Computed values

Formula & Case & Method & Result \\
\hline
gaseous Co(acac)⁻ & quartet, anion of: (acetylacetonato)cobalt & ωB97X-D3(BJ) & shortest centre–ligand Co–O bond distance 2.034 Å; longest center-to-ligand Co–O distance 2.065 Å; O–Co–O valence angle 92 deg \\
gaseous Co(OAc)⁻ & quartet, rearranged, anion of: (acetato)cobalt & ωB97X-D3(BJ) & shortest d(Co–O) 2.003 Å \\